low-density a-InGaZnO<sub>4</sub> (ρ = 5.24 g/cm³), 12 non-hydroxyl O atoms (those within 4 Å of the defect) at interstitial H (charge +1; as a hydroxyl; nearest metals In at 2.6 Å, In at 2.7 Å, Ga at 3.0 Å, Ga at 3.1 Å and Zn at 3.1 Å) / r²SCAN (remark: not checked against measurements; a learned potential made the glass; without the cell's charged background, about 0.2 eV higher per unit of positive charge) / mean initial-state O 1s binding-energy shift (relative to the same atoms without the defect) 0.09 eV